First-principles data

spinel CdRh2O4 / DD-RSH-CAM / calculated band gap: 3.62 eV
Ti2Zn2NiCuAl2 in P-4m2 / PBEsol / formation energy: -0.32 eV/atom
CdSiP2 in I-42d, [100] axis strained uniaxially by +1% / N12 / volume: 20.6 Å³/atom
ScAgZnAl in F-43m, under biaxial strain of +3% in the (001) plane / MACE-MPA-0 (machine-learned potential) / energy relative to the unstrained cell: 6.405 meV/atom / mean in-plane stress, positive in tension: 2.108 GPa
InP in Cmc21 / HSE06 / calculated band gap: 1.44 eV [expt.: InP (F-43m): band gap 1.41 eV]
Cs2SrZn2Se2S2 in C2/m / PET-OMAD-S+D3(BJ) (machine-learned potential) / volume: 26.9 Å³/atom
MgAg2Al2 in C2/m, under biaxial strain of +2.4% in the (001) plane / r²SCAN+SOC (remark: doubtful) / energy relative to the unstrained cell: 6.310 meV/atom
Li2TlSbBr6 in R-3 / PET-OMat-S (machine-learned potential) (remark: without LO-TO splitting) / highest zone-center phonon: 240 cm-1
TaNiSi in F-43m, -1% biaxial strain in the (001) plane / r²SCAN (remark: doubtful) / resistivity from phonons at 300 K (in the basal plane): 69.75 μΩ cm / resistivity from phonons at 300 K (along c): 73.96 μΩ cm / electron-phonon coupling constant λ: 1.243 / electrons' mean free path at 300 K: 1.500 nm
Pb3CdSSe3 in R3m / PBEsol / formation energy: -0.52 eV/atom
CuNiAuIn2 in Cm / SCAN+rVV10 / density of states within about 0.4 eV of the Fermi level: 0.399 states/eV per atom
Ti5WC3 in P3m1 / PBEsol / elastic constant C44: 39.09 GPa / Poisson's ratio (Hill average): 0.304 / longitudinal speed of sound in a polycrystal: 6.351 km/s / transverse speed of sound in a polycrystal: 3.370 km/s / elastic Debye temperature: 480.8 K